tantalum at a Σ3 (112)[11̄0] symmetrical tilt grain boundary in face-centered cubic copper (substituting for Cu, 1.6 solute atoms per nm²) was studied in r2SCAN meta-GGA, where its shortest tantalum-copper distance equals 2.57 Å, its Bader-analysis charge state of the tantalum solute (negative = electrons gained) equals 1.20 e and its change in grain boundary normal expansion with respect to the clean boundary equals 0.06 Å.